First-principles data

[hybrid DFT (HSE06)] near-interfacial C DB (three back bonds to Si) with added H in model 2 of a stack of SiO2 on {0001}-oriented 4H-SiC, 0.9 Å deep in 4H-SiC, interface 2, C-face (000-1) 4H-SiC/SiO2 (remark: one site in one model; a lower structure may be missing; this method missed its lab check): binding energy with respect to atomic H (positive = exothermic binding), q = 0 → 0 = 4.43 eV, binding energy with respect to free atomic hydrogen (positive when bound) for EF at the valence band edge of 4H-SiC = 4.43 eV, binding energy relative to an isolated H atom with the Fermi level at midgap of 4H-SiC (positive = bound) = 4.43 eV, binding energy with respect to free atomic hydrogen for a Fermi level at the 4H-SiC conduction-band edge (positive means favourable) = 3.00 eV